Q: What does GGA-PBE give for cubic K2SiF6 [Fm-3m] (+1.6% uniaxial strain along [001], other dimensions held) (remark: doubtful)?
A: The hole effective mass mh* harmonically averaged over directions is 6.510 mₑ.

Q: What does LAK give for Pb2SnTiO6 [R3m]?
A: The hole effective mass mh* harmonically averaged over directions is 0.836 mₑ and the energy per atom referenced to the P4/mmm structure is -18.86 meV atom⁻¹.

Q: What does vdW-DF-cx give for SrH2GeO4 [I-42d]?
A: The hole effective mass mh* harmonically averaged over directions is 2.774 mₑ.

In the lab, unstrained ZnO (wurtzite, P63mc) shows a hole mass of 0.59 m_e.
Task: estimate the vdW-DF-cx result for ZnO [P42/mnm] (+2% biaxial strain in the (001) plane).
Answer: hole effective mass mh* harmonically averaged over directions 0.432 mₑ, ΔE vs. the undeformed cell 4.286 meV atom⁻¹ and average in-plane normal stress (+ tensile, − compressive) 2.742 GPa